With r2SCAN+rVV10, we obtain for an M-phase (P21/c) Hf0.5Zr0.5O2 (-111) film with 6 layers of metal ions and vacuum on both sides (Hf and Zr in alternate planes, with 2 H2O taken up on each face, doped with 1 La for Hf and 1 interstitial H per 44 Å² cell, dopants in the second cation layer at the face with the higher vacuum level before doping) (remark: not checked against measurements; sensitive to the arrangement of H) a vacuum-level step of the doped film minus that of the undoped film (each as the originally higher-level face minus the other) of 0.23 eV. With LDA on r2SCAN+rVV10 geometries, we obtain for an M-phase (P21/c) HfO2 (-111) film with 6 layers of metal ions and vacuum on both sides (aluminum doping in the second cation plane, 2 Al in place of Hf plus 1 O vacancy per 44 Å², bare surfaces) (remark: not checked against measurements; includes a move of the O vacancy to the surface) a ΔE_vac(doped) − ΔE_vac(undoped) with ΔE_vac taken as dopant-side face minus far face of -0.24 eV.